Crystal & System & Theory & Remark & Binding energy (positive = bound) relative to interstitial H located 7.9 Å into the Si, with the Fermi level at the Si valence band maximum [eV] \\
\hline
P_Si + H near the HfSiO$_{4}$/Si(001) interface & interface 1 (HfSiO$_{4}$ on the upper Si(001) face), 3.2 Å into the Si & r²SCAN & one site in one model; its depth differs with its charge; not checked against measurements & 0.87 \\